bare Ru(0001) surface, surface Ru atom (bonded to H and 9 Ru; level with the adsorbate-free surface's top heavy atom) beside intact adsorbed SiH3(NiPr2), coverage 0.99 per nm² | PBEsol ΔSCF on r²SCAN+rVV10 geometries (remark: its lab check passed, but had no case like this; at best metastable, as a reacted form is lower) | Ru 3d5/2 BE (vs. EF, one-point calibration to experiment): 279.70 eV | XPS chemical shift of Ru 3d5/2 from the substrate component: -0.29 eV